{"compound": "Hf4CN3", "space_group": "Pm-3m", "method": "PBEsol with the coupling to phonons", "electronic specific heat coefficient γ [mJ/(mol K²)]": 7.79}
{"compound": "CsBr2Cl", "space_group": "Pmma", "method": "r²SCAN+rVV10", "mean atomic volume [Å^3/atom]": 42.8}
{"compound": "CaPtSi (calcium platinum silicide)", "space_group": "Pnma", "method": "r2SCAN meta-GGA", "mean atomic volume [Å^3/atom]": 18.6}
{"compound": "MgNiPb", "space_group": "Pnma", "method": "r2SCAN meta-GGA", "density [g/cm^3]": 8.21, "signed distance to the hull of all other phases (positive above) [meV per atom]": 36, "energy of cohesion [eV/atom]": 3.15, "DOS at the Fermi level [per eV per atom]": 0.47}
{"compound": "RbIrO3 (rubidium iridium oxide)", "space_group": "Cmcm", "system": "wavelength: 633, thickness: 10", "method": "r2SCAN meta-GGA", "reflectivity R(λ = 633 nm) [%]": 15, "plasmonic figure of merit −ε′/ε″ at 633 nm": 0.00, "L* value": 55, "red–green coordinate a*": -9, "yellowness (b*)": -8, "chroma": 12}
{"compound": "Sc2RhO2 (scandium rhodium oxide)", "space_group": "I4/mmm", "method": "r²SCAN+rVV10", "mean atomic volume [Å^3/atom]": 14.1}
{"compound": "Cs2TlIrBr6", "space_group": "P63mc", "method": "r2SCAN meta-GGA", "mean atomic volume [Å^3/atom]": 38.0}
{"compound": "LiBaP (lithium barium phosphide)", "space_group": "P63/mmc", "system": "temperature: 300", "method": "Boltzmann equation in PET-MAD, on a structure that the potential relaxed and DFT didn't", "Tr(κ_L)/3 at 300 K (BTE, ML interatomic potential) [W/m·K]": 3.57, "largest principal value of the lattice thermal conductivity tensor at 300 K (machine learning interatomic potential, phonon BTE) [W/m·K]": 3.61, "LTC in the most thermally resistive direction at 300 K from the phonon Boltzmann equation with MLIP force constants [W/m·K]": 3.55, "anisotropy factor κ_lat(max)/κ_lat(min) at T = 300 K from the BTE with MLIP force constants": 1.02, "κ_L,avg (300 K, isotopically pure, BTE, MLIP) [W/m·K]": 3.60, "mean ratio of phonon linewidth to phonon frequency at 300 K from the Boltzmann equation with MLIP force constants [%]": 2.6}
{"compound": "Li3Sr2Al intermetallic", "space_group": "P63/mmc", "system": "wavelength: 300, thickness: 10", "method": "DFT (PBE)", "minimum ħω_p over polarizations [eV]": 2.52, "reflectivity R(λ = 300 nm) [%]": 40, "plasmonic figure of merit −ε′/ε″ at 300 nm": 0.70, "L* value": 85, "red–green coordinate a*": -1, "yellowness (b*)": 2}
{"compound": "Pb2HgO2F2", "space_group": "C2/m", "method": "rev-vdW-DF2", "mean atomic volume [Å^3/atom]": 19.6}
{"compound": "AsSeI", "space_group": "P21/c", "method": "r²SCAN+rVV10 with independent particles and HSE06's gap, where absorption reaches 1 per μm", "remark": "by direct transitions alone, 0.10 eV above the indirect gap", "optical absorption edge taken at α = 1 μm⁻¹ [eV]": 2.15}
{"compound": "AgHgAuS2 (silver mercury gold sulfide)", "space_group": "C2/c", "method": "r2SCAN meta-GGA", "mean atomic volume [Å^3/atom]": 24.0}
{"compound": "MgPdAl", "space_group": "P4/nmm", "method": "r2SCAN meta-GGA", "hyperbolic bandwidth [eV]": 0.00, "chroma": 8, "L* value": 91, "red–green coordinate a*": -1, "yellowness (b*)": 8, "minimum ħω_p over polarizations [eV]": 6.07}
{"compound": "ZrHSe", "space_group": "R-3m", "method": "r2SCAN meta-GGA", "ΔH_f [eV/atom]": -1.12}
{"compound": "LiYRh4H", "space_group": "F-43m", "method": "DFT (PBEsol)", "ΔH_f [eV/atom]": -0.28}
{"compound": "NiO2 (nickel oxide)", "space_group": "Pnnm", "method": "r2SCAN meta-GGA", "ΔH_f [eV/atom]": -0.79}
{"compound": "NaLi3Au2In2 intermetallic", "space_group": "P-4m2", "method": "DFT (PBEsol)", "mean atomic volume [Å^3/atom]": 17.8}
{"compound": "ScRu2Si2 (scandium ruthenium silicide)", "space_group": "I4/mmm", "method": "r2SCAN meta-GGA", "ω_max(Γ) without LO-TO splitting [1/cm]": 465, "lowest optical phonon frequency [1/cm]": 137, "RMS phonon frequency [1/cm]": 279}
{"compound": "MgBe2As2", "space_group": "P-3m1", "method": "HSE06+D3", "mean atomic volume [Å^3/atom]": 15.0}
{"compound": "HgIBr", "space_group": "Pmmn", "method": "r²SCAN+D4", "minimum energy spacing between the highest and second-highest valence bands near the band edge [eV]": 0.20, "minimum eigenvalue of the hole effective-mass tensor [m0]": 0.42, "largest principal effective mass of holes [m0]": 9.03, "separation ΔE between the top valence band and the next lower band at the hole band edge [eV]": 0.28, "electron effective mass averaged in the layer plane [m0]": 0.24}
{"compound": "RaPd2Ge (radium palladium germanide)", "space_group": "Pmmn", "method": "r2SCAN meta-GGA", "density [g/cm^3]": 8.66, "signed distance to the hull of all other phases (positive above) [meV per atom]": 1, "energy of cohesion [eV/atom]": 4.04, "DOS at the Fermi level [per eV per atom]": 0.40}
{"compound": "rock-salt MgS", "space_group": "Fm-3m", "observed": "formation enthalpy = -346 kJ/mol, or -1.793 eV/atom (298.15 K)", "method": "r2SCAN meta-GGA", "ΔH_f [eV/atom]": -1.69}
{"compound": "beta-AgI", "space_group": "P63mc", "observed": "density = 5.683 g/cm³ (α (hexagonal), 303 K); AgI (phase not stated): cohesive energy = 108.3 kcal/mol, or 2.348 eV per atom (experimental atomization energy per formula unit)", "method": "r2SCAN meta-GGA", "density [g/cm^3]": 5.48, "signed distance to the hull of all other phases (positive above) [meV per atom]": -82, "energy of cohesion [eV/atom]": 2.37}
{"compound": "TlGeI2Cl", "space_group": "Pm", "method": "r²SCAN+rVV10", "density [g/cm^3]": 5.10, "signed distance to the hull of all other phases (positive above) [meV per atom]": 53, "energy of cohesion [eV/atom]": 2.76}